Computed values

[GGA-PBE] willemite-II Si3N4 [I-43d], Al substituting for Si, 1 in 12: total magnetization of the cell = 1 μ_B, largest atomic spin magnetic moment = 0.057 μ_B
[vdW-DF-C09] (11-20)-oriented FeMnNi surface [P3m1, no. 156], 3.6 Å film (remark: doubtful): electron work function = 4.25 eV
[GGA-PBE] Pt3Al [I4/mcm], (101) surface, 8.9 Å film: electron work function = 5.21 eV
[GGA-PBEsol] ordered HfSi0.5Ge0.5 [Pmmm, no. 47]: D(E) averaged from about 0.4 eV below to about 0.4 eV above E_F = 0.482 states/eV per atom
[SevenNet-l3i5 (machine-learned potential)] delta′-NbN [P63/mmc], (10-10) surface, 7.8 Å film: surface energy σ = 1.97 J/m2
[WC] (1 0 0)-oriented Ag2CuSb surface [Pmn2_1, no. 31], 9.2 Å film: calculated bandgap energy = 0.00 eV
[GGA-PBEsol] ordered Zr0.5Ti0.5Si [P2_1/m, no. 11], substitutional aluminum impurity at the silicon site (Al_{Si}) (next to 2 Si, 3 Ti and 4 Zr), 25% Al: D(E) averaged from about 0.4 eV below to about 0.4 eV above E_F = 0.456 states/eV per atom
[GGA-PBE] W3Mo5 [Pmmm], neutral W vacancy (next to 6 Mo and 2 W), 32-atom cell, W-rich (remark: doubtful): E_f = 3.03 eV
[GGA-PBEsol] (1 0 0)-oriented AlAs3GaIn surface [Imm2, no. 44], 4.1 Å film: EA = 3.76 eV
[PET-OMat-S+D3(BJ) (machine-learned potential)] CdZn2S2Se [P3m1], (11-20) surface, 5.9 Å film: surface energy σ = 0.52 J/m2
[GGA-PBEsol] (0 1 0)-oriented Mo2Ta2W surface [Fmmm, no. 69], 4.6 Å film: surface energy σ = 2.97 J/m2
[SevenNet-0 (machine-learned potential)] Si [P-1], As substituting for Si (site 4 of 4), 1 in 32: energy of substitution = -0.15 eV